DFT results

Compound & Symmetry & Case & Method & Result & experiment \\
\hline
NiPt2Al2 & P4/m & - & r²SCAN & D$_{calc}$ 12.28 g/cm^3; decomposition energy ΔE$_{d}$ (compound minus competing phases) 122 meV per atom; E$_{coh}$ 5.42 eV per atom; total DOS at the Fermi energy 0.48 per eV per atom & - \\
tetragonal manganese molybdate & I4$_{1}$/a & - & r²SCAN & D$_{calc}$ 5.26 g/cm^3; decomposition energy ΔE$_{d}$ (compound minus competing phases) 51 meV per atom; E$_{coh}$ 5.48 eV per atom & MnMoO4 (C2/m): density = 4.05 g/cm³ \\
AuCdSi3As5 & P1 & - & r²SCAN & D$_{calc}$ 5.60 g/cm^3; decomposition energy ΔE$_{d}$ (compound minus competing phases) 73 meV per atom; E$_{coh}$ 3.37 eV per atom & - \\
hexagonal BaK$_{4}$S$_{3}$ & P6$_{3}$/mmc & - & r2SCAN+rVV10 & D$_{calc}$ 2.50 g/cm^3; decomposition energy ΔE$_{d}$ (compound minus competing phases) 88 meV per atom; E$_{coh}$ 3.37 eV per atom & - \\
orthorhombic Fe$_{2}$KS$_{3}$ & Cmcm & - & r2SCAN+rVV10 & D$_{calc}$ 3.10 g/cm^3; decomposition energy ΔE$_{d}$ (compound minus competing phases) -32 meV per atom; E$_{coh}$ 4.23 eV per atom & density = 3.04 g/cm³ (rasvumite, from X-ray cell) \\
hexagonal manganese telluride & - & - & GGA-PBE & D$_{calc}$ 6.45 g/cm^3; decomposition energy ΔE$_{d}$ (compound minus competing phases) 35 meV per atom; E$_{coh}$ 3.28 eV per atom; total DOS at the Fermi energy 0.07 per eV per atom & density = 6 g/cm³ (hexagonal, 298 K), cohesive energy = 585 kJ/mol (heats of formation) \\
rhombohedral BeCrN$_{2}$ & R3m & - & r²SCAN & D$_{calc}$ 4.88 g/cm^3; decomposition energy ΔE$_{d}$ (compound minus competing phases) 168 meV per atom; E$_{coh}$ 4.99 eV per atom & - \\
monoclinic indium germanate & - & - & r²SCAN & D$_{calc}$ 5.66 g/cm^3; decomposition energy ΔE$_{d}$ (compound minus competing phases) -5 meV per atom; E$_{coh}$ 4.79 eV per atom & - \\
orthorhombic As$_{4}$Cs$_{2}$Ga$_{2}$Ge & Ima2 & - & r²SCAN & D$_{calc}$ 4.80 g/cm^3; E$_{coh}$ 2.99 eV per atom & - \\
Mn6Ir2Au2Al & I4/mmm & - & r²SCAN & D$_{calc}$ 11.71 g/cm^3; decomposition energy ΔE$_{d}$ (compound minus competing phases) 59 meV per atom; E$_{coh}$ 4.44 eV per atom; total DOS at the Fermi energy 0.23 per eV per atom & - \\
tetragonal Al$_{2}$BaSe$_{4}$ & I422 & - & r²SCAN & D$_{calc}$ 4.13 g/cm^3; decomposition energy ΔE$_{d}$ (compound minus competing phases) 9 meV per atom; E$_{coh}$ 4.28 eV per atom & Al2BaSe4 (P4/nnc): density = 4.18 g/cm³ (directly measured density) \\
monoclinic Cl$_{10}$O$_{43}$W$_{16}$ & P2 & - & r²SCAN & D$_{calc}$ 4.46 g/cm^3; decomposition energy ΔE$_{d}$ (compound minus competing phases) 29 meV per atom; E$_{coh}$ 5.90 eV per atom & - \\
Co2SiP & Pmn21 & - & r²SCAN & D$_{calc}$ 6.50 g/cm^3; E$_{coh}$ 4.88 eV per atom; total DOS at the Fermi energy 0.18 per eV per atom & - \\
rhombohedral FeK$_{4}$O$_{3}$ & R3 & - & r2SCAN+rVV10 & D$_{calc}$ 2.70 g/cm^3; decomposition energy ΔE$_{d}$ (compound minus competing phases) 91 meV per atom; E$_{coh}$ 3.51 eV per atom & - \\
(NH4)2NaFeF6 & Fm-3m & - & r²SCAN & D$_{calc}$ 2.46 g/cm^3; decomposition energy ΔE$_{d}$ (compound minus competing phases) -4 meV per atom; E$_{coh}$ 3.74 eV per atom & - \\
tetragonal CuPmSi & I4$_{1}$md & - & r²SCAN & D$_{calc}$ 6.58 g/cm^3; decomposition energy ΔE$_{d}$ (compound minus competing phases) 27 meV per atom; total DOS at the Fermi energy 0.68 per eV per atom & - \\
tetragonal ordered Cs$_{0.5}$Li$_{0.5}$ZnBr$_{3}$ & I4/mcm & - & r2SCAN+rVV10 & D$_{calc}$ 3.46 g/cm^3; E$_{coh}$ 2.68 eV per atom & - \\
Mg2PtSi & P63/mmc & - & r²SCAN & D$_{calc}$ 6.58 g/cm^3; decomposition energy ΔE$_{d}$ (compound minus competing phases) 196 meV per atom; E$_{coh}$ 3.91 eV per atom; total DOS at the Fermi energy 0.30 per eV per atom & - \\
triclinic Cl$_{5}$Fe$_{4}$H$_{3}$O$_{3}$ & P1 & - & r²SCAN & D$_{calc}$ 3.24 g/cm^3; decomposition energy ΔE$_{d}$ (compound minus competing phases) 37 meV per atom; E$_{coh}$ 3.84 eV per atom & - \\
Pb25O42 & Cm & no spin & r2SCAN+rVV10 & D$_{calc}$ 8.62 g/cm^3; E$_{coh}$ 3.99 eV per atom & - \\
hexagonal cesium platinide & P6$_{3}$/mmc & treated as non-magnetic & GGA-PBE & D$_{calc}$ 6.33 g/cm^3; E$_{coh}$ 2.31 eV per atom & - \\
tetragonal Ge$_{2}$Ni$_{2}$Y & I4/mmm & - & GGA-PBE & D$_{calc}$ 7.17 g/cm^3; decomposition energy ΔE$_{d}$ (compound minus competing phases) -49 meV per atom; E$_{coh}$ 4.93 eV per atom; total DOS at the Fermi energy 0.66 per eV per atom & - \\
tetragonal At$_{6}$CeCs$_{2}$ & I4/m & - & r2SCAN+rVV10 & D$_{calc}$ 6.26 g/cm^3; decomposition energy ΔE$_{d}$ (compound minus competing phases) -1 meV per atom & - \\
AgCrCsF6 & Imma & - & r2SCAN+rVV10 & D$_{calc}$ 4.73 g/cm^3; decomposition energy ΔE$_{d}$ (compound minus competing phases) 12 meV per atom; E$_{coh}$ 4.04 eV per atom; total DOS at the Fermi energy 0.65 per eV per atom & - \\